DFT results

[DD-r2SCAN] sinoite (disilicon dinitride oxide), phosphorus–fluorine complex (P_Si–F_O), lowest-energy structure taken separately for each charge (remark: not checked against measurements): lowest eigenvalue of the elastic dipole tensor in charge state -2, with the Fermi level at the VBM (positive for lattice expansion) = 13.5 eV, elastic dipole tensor, middle principal component, q = -2, E_F at VBM, positive if the defect expands the lattice = 17.8 eV, highest principal component of the elastic dipole tensor, P_max (charge state -2, Fermi level at the valence band maximum, positive for expansion of the host) = 22.4 eV
[HSE06] c-silicon, zinc–tin complex (Zn_Si–Sn_Si), lowest-energy structure taken separately for each charge: lowest eigenvalue of the elastic dipole tensor in charge state -2, with the Fermi level at the VBM (positive for lattice expansion) = 7.6 eV, elastic dipole tensor, middle principal component, q = -2, E_F at VBM, positive if the defect expands the lattice = 8.5 eV, highest principal component of the elastic dipole tensor, P_max (charge state -2, Fermi level at the valence band maximum, positive for expansion of the host) = 8.5 eV
[r2SCAN] monoclinic ZrO2 (space group P21/c), Ge on Zr's site next to Nb on Zr's site, in its lowest form at each charge (remark: not checked against measurements): lowest eigenvalue of the elastic dipole tensor in charge state -1, with the Fermi level at the VBM (positive for lattice expansion) = 1.1 eV, elastic dipole tensor, middle principal component, q = -1, E_F at VBM, positive if the defect expands the lattice = 6.2 eV, highest principal component of the elastic dipole tensor, P_max (charge state -1, Fermi level at the valence band maximum, positive for expansion of the host) = 7.3 eV
[HSE06] zincblende gallium arsenide, silicon–copper complex (Si_As–Cu_Ga), lowest-energy structure taken separately for each charge: lowest eigenvalue of the elastic dipole tensor in charge state -1, with the Fermi level at the VBM (positive for lattice expansion) = -11.8 eV, elastic dipole tensor, middle principal component, q = -1, E_F at VBM, positive if the defect expands the lattice = 1.4 eV, highest principal component of the elastic dipole tensor, P_max (charge state -1, Fermi level at the valence band maximum, positive for expansion of the host) = 1.4 eV
[r2SCAN] monoclinic hafnium oxide, tin–barium complex (Sn_Hf–Ba_Hf), lowest-energy structure taken separately for each charge (remark: not checked against measurements): lowest eigenvalue of the elastic dipole tensor in charge state -2, with the Fermi level at the VBM (positive for lattice expansion) = 18.3 eV, elastic dipole tensor, middle principal component, q = -2, E_F at VBM, positive if the defect expands the lattice = 24.8 eV, highest principal component of the elastic dipole tensor, P_max (charge state -2, Fermi level at the valence band maximum, positive for expansion of the host) = 43.7 eV
[DD-r2SCAN] hafnon (hafnium silicate), fluorine–aluminum complex (F_O–Al_Si), lowest-energy structure taken separately for each charge (remark: the supercell may bias an open shell's anisotropy; not checked against measurements): lowest eigenvalue of the elastic dipole tensor in charge state +1, with the Fermi level at the VBM (positive for lattice expansion) = 4.7 eV, elastic dipole tensor, middle principal component, q = +1, E_F at VBM, positive if the defect expands the lattice = 7.0 eV, highest principal component of the elastic dipole tensor, P_max (charge state +1, Fermi level at the valence band maximum, positive for expansion of the host) = 13.5 eV
[DD-r2SCAN] α-gallium nitride, hydrogen–iron complex (H_i–Fe_Ga), lowest-energy structure taken separately for each charge (remark: not checked against measurements): lowest eigenvalue of the elastic dipole tensor in charge state +1, with the Fermi level at the VBM (positive for lattice expansion) = 7.1 eV, elastic dipole tensor, middle principal component, q = +1, E_F at VBM, positive if the defect expands the lattice = 10.5 eV, highest principal component of the elastic dipole tensor, P_max (charge state +1, Fermi level at the valence band maximum, positive for expansion of the host) = 10.5 eV
[DD-r2SCAN] HfZrO4 (HZO) (space group Pc), gallium–carbon complex (Ga_Hf–C_O), ordered phase of the alloy, minimum-energy defect configuration at each q (remark: not checked against measurements): lowest eigenvalue of the elastic dipole tensor in charge state -3, with the Fermi level at the VBM (positive for lattice expansion) = 5.1 eV, elastic dipole tensor, middle principal component, q = -3, E_F at VBM, positive if the defect expands the lattice = 16.7 eV, highest principal component of the elastic dipole tensor, P_max (charge state -3, Fermi level at the valence band maximum, positive for expansion of the host) = 22.2 eV
[r2SCAN] cubic BN (boron nitride) (space group F-43m), sulfur–carbon complex (S_N–C_B), lowest-energy structure taken separately for each charge (remark: not checked against measurements): lowest eigenvalue of the elastic dipole tensor in charge state +1, with the Fermi level at the VBM (positive for lattice expansion) = 19.4 eV, elastic dipole tensor, middle principal component, q = +1, E_F at VBM, positive if the defect expands the lattice = 19.4 eV, highest principal component of the elastic dipole tensor, P_max (charge state +1, Fermi level at the valence band maximum, positive for expansion of the host) = 31.7 eV
[HSE06] wurtzite zinc oxide (space group P63mc), lithium–aluminum complex (Li_Zn–Al_Zn), lowest-energy structure taken separately for each charge (remark: not checked against measurements): lowest principal elastic dipole moment at charge 0 (positive sign: defect expands the lattice) = -6.5 eV, second-largest principal component of the elastic dipole tensor for charge state 0 (positive if the defect expands the lattice) = -6.2 eV, P_1 in the 0 charge state (elastic dipole principal values ordered P_1 ≥ P_2 ≥ P_3, positive for dilatation of the crystal) = -5.8 eV
[r2SCAN] 4H-SiC (space group P63mc), B on Si's site next to Mg on Si's site, in its lowest form at each charge (remark: not checked against measurements): lowest eigenvalue of the elastic dipole tensor in charge state -2, with the Fermi level at the VBM (positive for lattice expansion) = -2.6 eV, elastic dipole tensor, middle principal component, q = -2, E_F at VBM, positive if the defect expands the lattice = 0.0 eV, highest principal component of the elastic dipole tensor, P_max (charge state -2, Fermi level at the valence band maximum, positive for expansion of the host) = 8.2 eV
[r2SCAN] wurtzite aluminum nitride (space group P63mc), zinc–germanium complex (Zn_Al–Ge_Al), lowest-energy structure taken separately for each charge (remark: the pair may not be bound; not checked against measurements): lowest eigenvalue of the elastic dipole tensor in charge state -2, with the Fermi level at the VBM (positive for lattice expansion) = 12.8 eV, elastic dipole tensor, middle principal component, q = -2, E_F at VBM, positive if the defect expands the lattice = 20.2 eV, highest principal component of the elastic dipole tensor, P_max (charge state -2, Fermi level at the valence band maximum, positive for expansion of the host) = 21.0 eV
[DD-r2SCAN] rutile tin dioxide, molybdenum-for-tin substitution, lowest-energy structure taken separately for each charge (remark: not checked against measurements): lowest eigenvalue of the elastic dipole tensor in charge state +2, with the Fermi level at the VBM (positive for lattice expansion) = -11.4 eV, elastic dipole tensor, middle principal component, q = +2, E_F at VBM, positive if the defect expands the lattice = -7.1 eV, highest principal component of the elastic dipole tensor, P_max (charge state +2, Fermi level at the valence band maximum, positive for expansion of the host) = 0.0 eV
[PBEsol] B1 magnesium oxide, interstitial iron atom, in the energetically most favorable arrangement on its migration route (remark: a rival form or path lies close; the supercell may bias an open shell's anisotropy; not checked against measurements): lowest eigenvalue of the elastic dipole tensor in charge state +2, with the Fermi level at the VBM (positive for lattice expansion) = 15.3 eV, elastic dipole tensor, middle principal component, q = +2, E_F at VBM, positive if the defect expands the lattice = 28.2 eV, highest principal component of the elastic dipole tensor, P_max (charge state +2, Fermi level at the valence band maximum, positive for expansion of the host) = 32.0 eV
[r2SCAN] monoclinic gallium oxide, sulfur–iron complex (S_O–Fe_Ga), lowest-energy structure taken separately for each charge (remark: the supercell may bias an open shell's anisotropy; not checked against measurements): lowest eigenvalue of the elastic dipole tensor in charge state -1, with the Fermi level at the VBM (positive for lattice expansion) = 14.2 eV, elastic dipole tensor, middle principal component, q = -1, E_F at VBM, positive if the defect expands the lattice = 17.7 eV, highest principal component of the elastic dipole tensor, P_max (charge state -1, Fermi level at the valence band maximum, positive for expansion of the host) = 22.2 eV
[DD-r2SCAN] corundum (alumina), oxygen–germanium complex (O_i–Ge_Al), lowest-energy structure taken separately for each charge (remark: not checked against measurements): lowest eigenvalue of the elastic dipole tensor in charge state -1, with the Fermi level at the VBM (positive for lattice expansion) = 6.6 eV, elastic dipole tensor, middle principal component, q = -1, E_F at VBM, positive if the defect expands the lattice = 21.6 eV, highest principal component of the elastic dipole tensor, P_max (charge state -1, Fermi level at the valence band maximum, positive for expansion of the host) = 24.6 eV
[DD-r2SCAN] C (space group Fd-3m), Hf on C's site, in its lowest form at each charge: lowest principal elastic dipole moment at charge 0 (positive sign: defect expands the lattice) = 21.8 eV, second-largest principal component of the elastic dipole tensor for charge state 0 (positive if the defect expands the lattice) = 58.7 eV, P_1 in the 0 charge state (elastic dipole principal values ordered P_1 ≥ P_2 ≥ P_3, positive for dilatation of the crystal) = 58.7 eV
[HSE06] CuAu-type GaInAs2, iridium-for-gallium substitution, ordered phase of the alloy, minimum-energy defect configuration at each q (remark: not checked against measurements): lowest eigenvalue of the elastic dipole tensor in charge state +1, with the Fermi level at the VBM (positive for lattice expansion) = -4.4 eV, elastic dipole tensor, middle principal component, q = +1, E_F at VBM, positive if the defect expands the lattice = -2.5 eV, highest principal component of the elastic dipole tensor, P_max (charge state +1, Fermi level at the valence band maximum, positive for expansion of the host) = 3.5 eV
[r2SCAN] c-indium oxide, nitrogen–magnesium complex (N_O–Mg_In), lowest-energy structure taken separately for each charge (remark: the pair may not be bound; the supercell may bias an open shell's anisotropy; not checked against measurements): lowest eigenvalue of the elastic dipole tensor in charge state -1, with the Fermi level at the VBM (positive for lattice expansion) = -2.0 eV, elastic dipole tensor, middle principal component, q = -1, E_F at VBM, positive if the defect expands the lattice = -1.8 eV, highest principal component of the elastic dipole tensor, P_max (charge state -1, Fermi level at the valence band maximum, positive for expansion of the host) = -0.4 eV
[DD-r2SCAN] 3C-gallium phosphide, vanadium-for-gallium substitution, lowest-energy structure taken separately for each charge (remark: not checked against measurements): lowest eigenvalue of the elastic dipole tensor in charge state -1, with the Fermi level at the VBM (positive for lattice expansion) = 0.9 eV, elastic dipole tensor, middle principal component, q = -1, E_F at VBM, positive if the defect expands the lattice = 0.9 eV, highest principal component of the elastic dipole tensor, P_max (charge state -1, Fermi level at the valence band maximum, positive for expansion of the host) = 4.8 eV
[DD-r2SCAN] low quartz (silica), phosphorus–gallium complex (P_Si–Ga_Si), lowest-energy structure taken separately for each charge (remark: the supercell may bias an open shell's anisotropy; not checked against measurements): lowest eigenvalue of the elastic dipole tensor in charge state +1, with the Fermi level at the VBM (positive for lattice expansion) = -5.8 eV, elastic dipole tensor, middle principal component, q = +1, E_F at VBM, positive if the defect expands the lattice = 0.7 eV, highest principal component of the elastic dipole tensor, P_max (charge state +1, Fermi level at the valence band maximum, positive for expansion of the host) = 4.6 eV
[PBEsol] hexagonal La2O3 (space group P-3m1), interstitial Ta, in the lowest form on its migration path (remark: a rival form or path lies close; the supercell may bias an open shell's anisotropy; not checked against measurements): lowest eigenvalue of the elastic dipole tensor in charge state +2, with the Fermi level at the VBM (positive for lattice expansion) = 5.9 eV, elastic dipole tensor, middle principal component, q = +2, E_F at VBM, positive if the defect expands the lattice = 5.9 eV, highest principal component of the elastic dipole tensor, P_max (charge state +2, Fermi level at the valence band maximum, positive for expansion of the host) = 16.0 eV
[r2SCAN] cubic ZnTe (zinc telluride) (space group F-43m), aluminum–aluminum complex (Al_Zn–Al_Zn), lowest-energy structure taken separately for each charge (remark: the pair may not be bound; not checked against measurements): lowest eigenvalue of the elastic dipole tensor in charge state +2, with the Fermi level at the VBM (positive for lattice expansion) = 4.9 eV, elastic dipole tensor, middle principal component, q = +2, E_F at VBM, positive if the defect expands the lattice = 5.1 eV, highest principal component of the elastic dipole tensor, P_max (charge state +2, Fermi level at the valence band maximum, positive for expansion of the host) = 5.1 eV
[DD-r2SCAN] alpha-quartz germanium dioxide, nitrogen–nitrogen complex (N_O–N_O), lowest-energy structure taken separately for each charge (remark: the pair may not be bound; not checked against measurements): lowest eigenvalue of the elastic dipole tensor in charge state -2, with the Fermi level at the VBM (positive for lattice expansion) = -1.4 eV, elastic dipole tensor, middle principal component, q = -2, E_F at VBM, positive if the defect expands the lattice = 1.0 eV, highest principal component of the elastic dipole tensor, P_max (charge state -2, Fermi level at the valence band maximum, positive for expansion of the host) = 2.3 eV